Crystal & Symmetry & System & Method & Remark & Result \\
\hline
monoclinic HfO2 & P2_1/c & La_Hf-W_Hf, charge +2, spin 1/2, about C1 symmetry, nucleus: O with 3 Hf at 2.04 to 2.14 Å, 2.83 Å from the atom with the most spin & r2SCAN on HSE06 geometries & in a test radical the isotropic part was over 25% off the all-electron value & isotropic ¹⁷O hyperfine constant A_iso -3.78 MHz; ¹⁷O anisotropic HFCC A_aniso (A∥ = A_iso + 2A_aniso) -3.63 MHz \\
α-Al2O3 & R-3c & La on Al's site next to Mg on Al's site, charge 0, spin 1/2, about C1 symmetry, nucleus: O with 2 Al at 1.87 to 1.92 Å, 1 Mg at 2.00 Å, 1 O at 2.12 Å and 1 La at 2.18 Å, 2.12 Å from the atom with the most spin & r2SCAN on HSE06 geometries & in a test radical the isotropic part was over 25% off the all-electron value & isotropic ¹⁷O hyperfine constant A_iso -86.2 MHz; ¹⁷O anisotropic HFCC A_aniso (A∥ = A_iso + 2A_aniso) -65.5 MHz \\
monoclinic ZrO2 & - & point defect Cr_Zr, charge -1, spin 3/2, about C1 symmetry, nucleus: O with 1 Cr at 2.09 Å and 3 Zr at 2.15 to 2.26 Å, 2.09 Å from the atom with the most spin & DD-PBE0 on HSE06 geometries & - & isotropic ¹⁷O hyperfine constant A_iso 2.16 MHz; ¹⁷O anisotropic HFCC A_aniso (A∥ = A_iso + 2A_aniso) 0.80 MHz; CQ(¹⁷O) -1.87 MHz; local spin population from Voronoi analysis 0.007 electrons \\
HfZrO4 & Pc & Mg_Hf-Ta_Hf, polar orthorhombic phase, Hf and Zr in alternate (001) planes, charge 0, spin 1/2, about C1 symmetry, nucleus: O with 2 Zr at 2.05 to 2.13 Å and 1 Hf at 2.15 Å, 2.8 Å from the atom with the most spin & PBEsol on HSE06 geometries & - & isotropic ¹⁷O hyperfine constant A_iso -3.81 MHz; ¹⁷O anisotropic HFCC A_aniso (A∥ = A_iso + 2A_aniso) -4.93 MHz; CQ(¹⁷O) 1.89 MHz; local spin population from Voronoi analysis 0.029 electrons \\
MgO & - & B_Mg-Ti_Mg, charge -1, spin 1, about Cs symmetry, nucleus: O with 5 Mg at 1.96 to 2.07 Å, 3.68 Å from the atom with the most spin, mean of 2 alike & r2SCAN on HSE06 geometries & in a test radical the isotropic part was over 25% off the all-electron value & isotropic ¹⁷O hyperfine constant A_iso -11.4 MHz; ¹⁷O anisotropic HFCC A_aniso (A∥ = A_iso + 2A_aniso) -2.11 MHz \\
zircon-type HfSiO4 & - & point defect Mn_Hf, charge +1, spin 2, about Cs symmetry, nucleus: O with 1 Si at 1.66 Å and 1 Hf at 2.16 Å, 2.92 Å from the atom with the most spin & r2SCAN on HSE06 geometries & the ground state is unsure; in a test radical the isotropic part was over 25% off the all-electron value & isotropic ¹⁷O hyperfine constant A_iso -19.8 MHz; ¹⁷O anisotropic HFCC A_aniso (A∥ = A_iso + 2A_aniso) -24.3 MHz \\